DFT results

the reaction MoO2I2(g) + 2 SiH4(g) → Mo(s) + 2 SiO(g) + 4 H2(g) + 2 I(g) by RPBE//rev-vdW-DF2 (remark: this method missed its lab check, putting depositions too far uphill) → electronic energy change of the reaction, ΔE 5.61 eV, ΔG at 200 °C with each gas at 1 bar 2.65 eV, ΔG at 300 °C with each gas at 1 bar 2.07 eV, ΔG at 400 °C with each gas at 1 bar 1.49 eV